First-principles data

the aqueous equilibrium [VO(O2)(H2O)4]⁺ + H2O2 ⇌ [VO(H2O2)(O2)(H2O)3]⁺ + H2O, ligand, in any protonation state: peroxide by LC-ωPBE-D3(BJ)/SMD//B3LYP-D4 with no outer waters (remark: not checked against measurements, and ωB97M-V/SMD's mean absolute error on binding constants is 8.1 log units) => log_10 K (25 °C) -5.2
reaction of [Sb(OH)4]⁻ with H3PO4 in water to give [Sb(HPO4)(OH)2(H2O)]⁻ and H2O, ligand, in any protonation state: phosphate by LC-ωPBE-D3(BJ)/SMD//B3LYP-D4 with no outer waters (remark: not checked against measurements, and ωB97M-V/SMD's mean absolute error on binding constants is 8.1 log units) => log_10 K (25 °C) 15.4
aqueous ligand exchange reaction [SiO2(OH)2]²⁻ + C6H5NO2 → [SiO2(C6H4NO2)(OH)]²⁻ + H2O, ligand, in any protonation state: picolinate by DLPNO-CCSD(T)/CBS//B3LYP-D4 plus ωB97M-V/SMD solvation with no outer waters (remark: not checked against measurements, and ωB97M-V/SMD's mean absolute error on binding constants is 8.1 log units) => log_10 K (25 °C) -3.4
[SiO2(OH)2]2- + C3H4O4 = [Si(C3H2O4)(OH)4]2- (aqueous), ligand, in any protonation state: malonate by ωB97M-V/SMD//B3LYP-D4 with 12 explicit outer waters (remark: not checked against measurements, and ωB97M-V/SMD's mean absolute error on binding constants is 1.8 log units; a species often fell apart among outer waters) => log_10 K (25 °C) 6.2, ΔrG° at 25 °C -35.1 kJ/mol
the aqueous equilibrium [Ti(OH)4(H2O)2] + C2H6O2 ⇌ [Ti(C2H5O2)(OH)3] + 3 H2O, ligand, in any protonation state: ethylene glycol by ωB97M-V/SMD//B3LYP-D4 with 12 explicit outer waters (remark: not checked against measurements, and ωB97M-V/SMD's mean absolute error on binding constants is 1.8 log units) => log_10 K (25 °C) 2.8, ΔrG° at 25 °C -15.8 kJ/mol
aqueous ligand exchange reaction [MoO4]²⁻ + C6H6O2 → [MoO3(C6H4O2)]²⁻ + H2O, ligand, in any protonation state: catecholate by ωB97M-V/SMD//B3LYP-D4 with no outer waters (remark: not checked against measurements, and ωB97M-V/SMD's mean absolute error on binding constants is 8.1 log units) => log_10 K (25 °C) 1.6, ΔrG° at 25 °C -9.3 kJ/mol
the aqueous equilibrium [Hf(OH)2(H2O)6]²⁺ + NH3 ⇌ [Hf(NH3)(OH)2(H2O)5]²⁺ + H2O by ωB97M-V/SMD//B3LYP-D4 with 12 explicit outer waters (remark: not checked against measurements, and ωB97M-V/SMD's mean absolute error on binding constants is 1.8 log units) => log_10 K (25 °C) 4.6, ΔrG° at 25 °C -26.0 kJ/mol
[PtCl2(OH)4]²⁻ + H⁺ + Cl⁻ ⇌ [PtCl3(OH)3]²⁻ + H2O in water by LC-ωPBE-D3(BJ)/SMD//B3LYP-D4 with no outer waters and a literature proton hydration energy (remark: not checked against measurements, and ωB97M-V/SMD's mean absolute error on binding constants is 8.1 log units) => log_10 K (25 °C) 15.4
aqueous equilibrium [WO3(OH)]⁻ + C3H4O4 ⇌ [WO2(C3H2O4)(OH)(H2O)]⁻, ligand, in any protonation state: malonate by PBE0-D3(BJ)/SMD//B3LYP-D4 with 12 explicit outer waters (remark: not checked against measurements, and ωB97M-V/SMD's mean absolute error on binding constants is 1.8 log units) => log_10 K (25 °C) 3.3
[Ti(OH)4(H2O)2](aq) + CH2O2(aq) = [TiO(CHO2)(OH)(H2O)3](aq) + H2O, ligand, in any protonation state: formate by DLPNO-CCSD(T)/CBS//B3LYP-D4 plus ωB97M-V/SMD solvation with no outer waters (remark: not checked against measurements, and ωB97M-V/SMD's mean absolute error on binding constants is 8.1 log units) => log_10 K (25 °C) 9.8
the aqueous equilibrium [NbO(O2)(OH)(H2O)3] + H2O2 ⇌ [Nb(O2)2(OH)(H2O)3] + H2O, ligand, in any protonation state: peroxide by ωB97M-V/SMD//B3LYP-D4 with 12 explicit outer waters plus a DLPNO-CCSD(T) correction found without them (remark: not checked against measurements, and ωB97M-V/SMD's mean absolute error on binding constants is 1.8 log units) => log_10 K (25 °C) 4.8
aqueous equilibrium [TeCl3(OH)(H2O)] + Cl⁻ + H⁺ ⇌ [TeCl4(H2O)2] by ωB97M-V/SMD//B3LYP-D4 with 12 explicit outer waters (remark: not checked against measurements, and ωB97M-V/SMD's mean absolute error on binding constants is 1.8 log units) => log_10 K (25 °C) -10.4, ΔrG° at 25 °C 59.4 kJ/mol
reaction of [MoOF3(OH)(H2O)]⁻ with HF in water to give [MoOF4(H2O)]⁻ and H2O by r2SCAN-D4/SMD//B3LYP-D4 with no outer waters (remark: not checked against measurements, and ωB97M-V/SMD's mean absolute error on binding constants is 8.1 log units) => log_10 K (25 °C) 6.8
[CrO2(OH)2](aq) + H2O2(aq) = [CrO2(O2)(H2O)](aq) + H2O, ligand, in any protonation state: peroxide by PBE0-D3(BJ)/SMD//B3LYP-D4 with no outer waters (remark: not checked against measurements, and ωB97M-V/SMD's mean absolute error on binding constants is 8.1 log units) => log_10 K (25 °C) 1.8
the aqueous equilibrium [Zr(OH)4(H2O)2] + CH2O2 ⇌ [Zr(CHO2)(OH)3(H2O)2] + H2O, ligand, in any protonation state: formate by r2SCAN-D4/SMD//B3LYP-D4 with 12 explicit outer waters (remark: not checked against measurements, and ωB97M-V/SMD's mean absolute error on binding constants is 1.8 log units) => log_10 K (25 °C) 4.3
[Hf(C2O4)(OH)2(H2O)3](aq) + C2H2O4(aq) = [Hf(C2O4)2(H2O)4](aq) + H2O, ligand, in any protonation state: oxalate by r2SCAN-D4/SMD//B3LYP-D4 with 12 explicit outer waters (remark: not checked against measurements, and ωB97M-V/SMD's mean absolute error on binding constants is 1.8 log units) => log_10 K (25 °C) 10.8
the aqueous equilibrium [Sb(OH)3] + C2H8O7P2 ⇌ [Sb(C2H6O7P2)(OH)(H2O)] + H2O, ligand, in any protonation state: 1-hydroxyethane-1,1-diphosphonate by ωB97M-V/SMD//B3LYP-D4 with no outer waters (remark: not checked against measurements, and ωB97M-V/SMD's mean absolute error on binding constants is 8.1 log units) => log_10 K (25 °C) 7.3, ΔrG° at 25 °C -41.6 kJ/mol
[B(OH)3](aq) + H4SiO4(aq) = [B(H3SiO4)(OH)2](aq) + H2O, ligand, in any protonation state: silicate by r2SCAN-D4/SMD//B3LYP-D4 with 12 explicit outer waters (remark: not checked against measurements, and ωB97M-V/SMD's mean absolute error on binding constants is 1.8 log units) => log_10 K (25 °C) 0.0
Ti(OH)4(H2O)2 + C5H9NO2 = Ti(C5H8NO2)(OH)3(H2O) + 2 H2O (aqueous), ligand, in any protonation state: L-prolinate by LC-ωPBE-D3(BJ)/SMD//B3LYP-D4 with no outer waters (remark: not checked against measurements, and ωB97M-V/SMD's mean absolute error on binding constants is 8.1 log units) => log_10 K (25 °C) 8.2
formation of [VO(O2)(OH)(H2O)2] from [VO(OH)3] and H2O2 in aqueous solution, ligand, in any protonation state: peroxide by r2SCAN-D4/SMD//B3LYP-D4 with 12 explicit outer waters (remark: not checked against measurements, and ωB97M-V/SMD's mean absolute error on binding constants is 1.8 log units) => log_10 K (25 °C) 5.3
the aqueous equilibrium [Hf(OH)4(H2O)2] + C2H5NO2 ⇌ [Hf(C2H5NO2)(OH)4(H2O)] + H2O, ligand, in any protonation state: glycinate by ωB97M-V/C-PCM//B3LYP-D4 with no outer waters (remark: not checked against measurements, and ωB97M-V/SMD's mean absolute error on binding constants is 8.1 log units) => log_10 K (25 °C) 6.7
[WO3F(OH)]2- + HF = [WO2F2(OH)2]2- (aqueous) by ωB97M-V/SMD//B3LYP-D4 with 12 explicit outer waters plus a DLPNO-CCSD(T) correction found without them (remark: not checked against measurements, and ωB97M-V/SMD's mean absolute error on binding constants is 1.8 log units; a structure keeps a stray imaginary mode) => log_10 K (25 °C) 5.0
reaction of [TaOF3(OH)(H2O)]⁻ with HF in water to give [TaF4(OH)2]⁻ and H2O by ωB97M-V/C-PCM//B3LYP-D4 with no outer waters (remark: not checked against measurements, and ωB97M-V/SMD's mean absolute error on binding constants is 8.1 log units) => log_10 K (25 °C) 11.9
[VOF2(OH)(H2O)2](aq) + HF(aq) = [VOF3(H2O)2](aq) + H2O by r2SCAN-D4/SMD//B3LYP-D4 with 12 explicit outer waters (remark: not checked against measurements, and ωB97M-V/SMD's mean absolute error on binding constants is 1.8 log units; a species may have a lower form) => log_10 K (25 °C) 1.0